DFT results

When OH⁻-mediated Si–Ge bond scission in the SiGe model cluster Si(GeH3)2(OH)-GeH3 in water (3 additional explicit H₂O, etchant at 1 mol L⁻¹, associative reaction path) is calculated with ωB97M-V/SMD//B3LYP-D4 (remark: this method missed its lab check; ωB97M-V's barriers for Ge and SiGe are far above those from measured etch rates), the Gibbs energy barrier at 25 °C (largest rise from the reactants or any minimum reached first) is 59.0 kJ/mol, the log10 of the Eyring rate per bond in s⁻¹ (25 °C, 1 mol/L of etchant) is 2.5 and the log10 of the second-order Eyring rate constant per bond in L mol⁻¹ s⁻¹ (25 °C, dilute limit) is 5.3.
We ran r2SCAN-D4/SMD//B3LYP-D4 on Si–O bond cleavage in the borosilicate glass cluster model Si(OH)3–OB(OH)3⁻ by aqueous HF2⁻ (3 extra explicit H2O, [etchant] = 1 M, associative alternative to the lowest pathway found) (remark: this method missed its lab check; continuum solvation is poor at so high a charge) and found that its Gibbs energy barrier at 25 °C (largest rise from the reactants or any minimum reached first) is 61.5 kJ/mol.
We ran PBE0-D3(BJ)/SMD//B3LYP-D4 on Si-Si oxidation in the SiF3-Si(SiH3)3 silicon cluster model by H2O2(aq) (microsolvated by 3 additional H2O, c(etchant) = 1 mol/L, oxidation in multiple steps) (remark: this method missed its lab check) and found that its Gibbs energy barrier at 25 °C (largest rise from the reactants or any minimum reached first) is 42.2 kJ/mol and its log10 of the Eyring rate per bond in s⁻¹ (25 °C, 1 mol/L of etchant) is 5.4.
When the aqueous H2O2 etch step on an oxidized Zr nitride surface (cluster ZrF3-NHZr(OH)3, Zr-N bond broken, O-O bond kept) (1 M etchant, 3 extra explicit solvent waters, competing path to the lowest found, bond from metal to incoming group forms first) is calculated with ωB97M-V/C-PCM//B3LYP-D4 (remark: this method missed its lab check; the metal has fewer neighbors than in many solids, so may react far more easily than its film; the metal may hold too few waters; ωB97M-V's barriers on metals are below measured ones; forms with a further bridge, which can be much lower, were left out), the Gibbs energy barrier at 25 °C (largest rise from the reactants or any minimum reached first) is 66.3 kJ/mol.
We ran ωB97M-V/SMD//B3LYP-D4 on H3PO4-assisted hydrolysis of the Si–N bond in the silicon nitride cluster model Si(NH2)(OH)2-N(SiH3)2 in aqueous solution (3 additional explicit H₂O, etchant at 1 mol L⁻¹, associative reaction path) (remark: this method missed its lab check; ωB97M-V's Si-N barriers are far below those from measured etch rates) and found that its Gibbs energy barrier at 25 °C (largest rise from the reactants or any minimum reached first) is 27.0 kJ/mol, its log10 of the Eyring rate per bond in s⁻¹ (25 °C, 1 mol/L of etchant) is 8.1 and its log10 of the second-order Eyring rate constant per bond in L mol⁻¹ s⁻¹ (25 °C, dilute limit) is 9.3.
We ran r2SCAN-D4/SMD//B3LYP-D4 on HF-assisted hydrolysis of the Si–N bond in the silicon nitride cluster model SiF3-N(SiH3)2 in aqueous solution (3 additional explicit H₂O, etchant at 1 mol L⁻¹, associative reaction path) (remark: this method missed its lab check; a structure keeps a stray imaginary mode; ωB97M-V's Si-N barriers are far below those from measured etch rates) and found that its Gibbs energy barrier at 25 °C (largest rise from the reactants or any minimum reached first) is 69.5 kJ/mol and its log10 of the Eyring rate per bond in s⁻¹ (25 °C, 1 mol/L of etchant) is 0.6.
When the wet-etch step in which aqueous F⁻ breaks the Ge-Si bond of the SiGe cluster model GeHF2-SiH3 (3 additional explicit H₂O, etchant at 1 mol L⁻¹, associative reaction path) is calculated with PBE0-D3(BJ)/SMD//B3LYP-D4 (remark: this method missed its lab check; B3LYP-D4 and ωB97M-V disagree, so the saddle may be misplaced; ωB97M-V's barriers for Ge and SiGe are far above those from measured etch rates), the Gibbs energy barrier at 25 °C (largest rise from the reactants or any minimum reached first) is 148.8 kJ/mol and the log10 of the Eyring rate per bond in s⁻¹ (25 °C, 1 mol/L of etchant) is -13.3.
We ran PBE0-D3(BJ)/SMD//B3LYP-D4 on the aqueous Al(OH)2(H2O)-NHAl(OH)2(H2O) + HF + H3O⁺ reaction (Al–N cleavage, AlN cluster model) (3 more waters included explicitly, 1 mol dm⁻³ etchant with its components already associated, metal first takes up the new ligand) (remark: this method missed its lab check; the metal has fewer neighbors than in many solids, so may react far more easily than its film; the metal may hold too few waters; ωB97M-V's barriers on metals are below measured ones; forms with a further bridge, which can be much lower, were left out) and found that its Gibbs energy barrier at 25 °C (largest rise from the reactants or any minimum reached first) is 73.6 kJ/mol and its log10 of the Eyring rate per bond in s⁻¹ (25 °C, 1 mol/L of preassociated etchant) is -0.1.
When the Ga-O bond-breaking reaction in wet etching of Ga silicate (cluster model [Ga(OH)3-OSi(OH)3]⁻) by aqueous H3PO4 (3 additional explicit waters, etchant concentration 1 mol/L, via initial coordination of the entering group to the metal) is calculated with LC-ωPBE-D3(BJ)/SMD//B3LYP-D4 (remark: this method missed its lab check; the metal has fewer neighbors than in many solids, so may react far more easily than its film; the metal may hold too few waters; ωB97M-V's barriers on metals are below measured ones; forms with a further bridge, which can be much lower, were left out), the Gibbs energy barrier at 25 °C (largest rise from the reactants or any minimum reached first) is 31.3 kJ/mol and the log10 of the Eyring rate per bond in s⁻¹ (25 °C, 1 mol/L of etchant) is 7.3.
We ran ωB97M-V/C-PCM//B3LYP-D4 on the aqueous Ga–As oxidation reaction between Br2 and the GaCl2(H2O)–AsH2 molecular cluster model of GaAs (microsolvated by 3 additional H2O, c(etchant) = 1 mol/L, oxidation in multiple steps) (remark: this method missed its lab check; the metal has fewer neighbors than in many solids, so may react far more easily than its film; the metal may hold too few waters; ωB97M-V's barriers on metals are below measured ones) and found that its Gibbs energy barrier at 25 °C (largest rise from the reactants or any minimum reached first) is 98.0 kJ/mol and its log10 of the Eyring rate per bond in s⁻¹ (25 °C, 1 mol/L of etchant) is -4.4.
When Si–C bond cleavage by aqueous OH⁻ in the low-k organosilicate cluster model SiF3-CH3 (6 additional explicit H₂O, etchant at 1 mol L⁻¹, associative reaction path) is calculated with r2SCAN-D4/SMD//B3LYP-D4 (remark: this method missed its lab check), the Gibbs energy barrier at 25 °C (largest rise from the reactants or any minimum reached first) is 125.2 kJ/mol and the log10 of the Eyring rate per bond in s⁻¹ (25 °C, 1 mol/L of etchant) is -9.1.
When the aqueous cleavage of the Zr-O bond of Zr(OH)3-OZr(OH)3 (a cluster model of ZrO2) by HO2⁻ (keeping its O-O bond) (3 further explicit waters, etchant at 1 mol/L, a path on which the metal first binds the new group) is calculated with r2SCAN-D4/SMD//B3LYP-D4 (remark: this method missed its lab check; the metal has fewer neighbors than in many solids, so may react far more easily than its film; the metal may hold too few waters; ωB97M-V's barriers on metals are below measured ones; forms with a further bridge, which can be much lower, were left out), the Gibbs energy barrier at 25 °C (largest rise from the reactants or any minimum reached first) is 45.9 kJ/mol and the log10 of the Eyring rate per bond in s⁻¹ (25 °C, 1 mol/L of etchant) is 4.8.
When the Zr-N bond-breaking reaction in wet etching of an oxidized zirconium nitride surface (modeled as the cluster ZrF3-NHZr(OH)3) by aqueous OH⁻ (1 M etchant, +3 explicit H2O, hydrolytic cleavage) is calculated with ωB97M-V/SMD//B3LYP-D4 (remark: this method missed its lab check; the metal has fewer neighbors than in many solids, so may react far more easily than its film; the metal may hold too few waters; ωB97M-V's barriers on metals are below measured ones; forms with a further bridge, which can be much lower, were left out), the Gibbs energy barrier at 25 °C (largest rise from the reactants or any minimum reached first) is 44.2 kJ/mol and the log10 of the Eyring rate per bond in s⁻¹ (25 °C, 1 mol/L of etchant) is 5.0.
We ran PBE0-D3(BJ)/SMD//B3LYP-D4 on Si–Ge bond oxidation in SiH2F-GeH3 (SiGe model cluster) by aqueous HO2⁻ (microsolvated by 3 additional H2O, etchant at 1 M, multistep oxidative route, not the lowest identified) (remark: this method missed its lab check; rough, as a constrained structure stands in for a saddle; ωB97M-V's barriers for Ge and SiGe are far above those from measured etch rates) and found that its Gibbs energy barrier at 25 °C (largest rise from the reactants or any minimum reached first) is 41.1 kJ/mol.
We ran PBE0-D3(BJ)/SMD//B3LYP-D4 on the aqueous cleavage of the Si-N bond of Si(OH)3-N(SiH3)2 (a cluster model of silicon nitride) by HF2⁻ with NH4⁺ (3 further explicit waters, etchant at 1 mol/L, its parts already together, an alternative to the lowest path found, associative path) (remark: this method missed its lab check; ωB97M-V's Si-N barriers are far below those from measured etch rates) and found that its Gibbs energy barrier at 25 °C (largest rise from the reactants or any minimum reached first) is 74.4 kJ/mol.
We ran LC-ωPBE-D3(BJ)/SMD//B3LYP-D4 on Si-H bond cleavage in Si(GeH3)(OH)2-H (SiGe cluster model) by aqueous HF (3 extra explicit H2O, [etchant] = 1 M, associative alternative to the lowest pathway found) (remark: this method missed its lab check; a structure keeps a stray imaginary mode) and found that its Gibbs energy barrier at 25 °C (largest rise from the reactants or any minimum reached first) is 74.5 kJ/mol.
When the aqueous cleavage of the Ga-N bond of [Ga(OH)3-NH2]⁻ (a cluster model of GaN in an alkali) by H2O2 (keeping its O-O bond) (3 further explicit waters, etchant at 1 mol/L, a path on which the metal first binds the new group) is calculated with ωB97M-V/SMD//B3LYP-D4 (remark: this method missed its lab check; the metal has fewer neighbors than in many solids, so may react far more easily than its film; the metal may hold too few waters; ωB97M-V's barriers on metals are below measured ones), the Gibbs energy barrier at 25 °C (largest rise from the reactants or any minimum reached first) is 30.9 kJ/mol and the log10 of the Eyring rate per bond in s⁻¹ (25 °C, 1 mol/L of etchant) is 7.4.
We ran LC-ωPBE-D3(BJ)/SMD//B3LYP-D4 on the aqueous cleavage of the In-O bond of In(OH)2(H2O)-OZn(OH)(H2O)2 (a cluster model of an oxide of In, Ga, Zn or Sn, such as IGZO or ITO) by OH⁻ (1 M etchant, +3 explicit H2O, hydrolytic cleavage) (remark: this method missed its lab check; the metal has fewer neighbors than in many solids, so may react far more easily than its film; the metal may hold too few waters; ωB97M-V's barriers on metals are below measured ones; forms with a further bridge, which can be much lower, were left out) and found that its Gibbs energy barrier at 25 °C (largest rise from the reactants or any minimum reached first) is 36.8 kJ/mol and its log10 of the Eyring rate per bond in s⁻¹ (25 °C, 1 mol/L of etchant) is 6.3.
When H3PO4-mediated Si–N bond breaking with H3O⁺ participation in the Si(OH)3-NHSiH3 cluster model of SiN_x in aqueous media (3 additional explicit water molecules, 1 M preassociated etchant, associative pathway) is calculated with ωB97M-V/SMD//B3LYP-D4 (remark: this method missed its lab check; ωB97M-V's Si-N barriers are far below those from measured etch rates), the Gibbs energy barrier at 25 °C (largest rise from the reactants or any minimum reached first) is 32.1 kJ/mol and the log10 of the Eyring rate per bond in s⁻¹ (25 °C, 1 mol/L of preassociated etchant) is 7.2.
When the aqueous cleavage of the Si-B bond of Si(OH)3-BH3⁻ (a cluster model of boron-doped silicon) by OH⁻ (explicit solvation by 3 extra waters, 1 molar etchant, dissociative channel) is calculated with r2SCAN-D4/SMD//B3LYP-D4 (remark: this method missed its lab check; continuum solvation is poor at so high a charge), the Gibbs energy barrier at 25 °C (largest rise from the reactants or any minimum reached first) is 106.6 kJ/mol and the log10 of the Eyring rate per bond in s⁻¹ (25 °C, 1 mol/L of etchant) is -5.9.
We ran ωB97M-V/SMD//B3LYP-D4 on the aqueous cleavage of the Si-O bond of Si(OCH3)2(CH2OC(O)(C(CH3)(=CH2)))-OCH3 by OH⁻ (3 additional explicit H₂O, etchant at 1 mol L⁻¹, associative reaction path) (remark: this method missed its lab check) and found that its Gibbs energy barrier at 25 °C (largest rise from the reactants or any minimum reached first) is 54.2 kJ/mol, its log10 of the Eyring rate per bond in s⁻¹ (25 °C, 1 mol/L of etchant) is 3.3 and its log10 of the second-order Eyring rate constant per bond in L mol⁻¹ s⁻¹ (25 °C, dilute limit) is 3.3.
We ran r2SCAN-D4/SMD//B3LYP-D4 on Si-N hydrolysis in Si(OH)3-NHSiH3 (SiN cluster model, aqueous, F⁻-assisted) (3 extra explicit H2O, [etchant] = 1 M, associative alternative to the lowest pathway found) (remark: this method missed its lab check; ωB97M-V's Si-N barriers are far below those from measured etch rates) and found that its Gibbs energy barrier at 25 °C (largest rise from the reactants or any minimum reached first) is 81.0 kJ/mol.
When the splitting of the silicon–hydrogen bond of Si(SiH3)(SnH3)(OH)–H (a cluster mimicking SiGeSn) by the OH⁻ anion in water (3 additional explicit H₂O, etchant at 1 mol L⁻¹, associative reaction path) is calculated with r2SCAN-D4/SMD//B3LYP-D4 (remark: this method missed its lab check), the Gibbs energy barrier at 25 °C (largest rise from the reactants or any minimum reached first) is 55.4 kJ/mol and the log10 of the Eyring rate per bond in s⁻¹ (25 °C, 1 mol/L of etchant) is 3.1.
When the aqueous Si(OH)F2-H + H2O reaction (Si-H cleavage) (extra explicit H2O: 3, medium: pure water, mechanism: associative) is calculated with ωB97M-V/SMD//B3LYP-D4 (remark: this method missed its lab check), the Gibbs energy barrier at 25 °C (largest rise from the reactants or any minimum reached first) is 77.3 kJ/mol and the log10 of the Eyring rate per bond in s⁻¹ (25 °C, in pure water) is -0.7.